First-principles data

Calculations on CdAlGaS4 (space group P2, monoclinic) (+2% uniaxial strain along [100]) with DFT-PBE yield a theoretical band gap of 2.34 eV.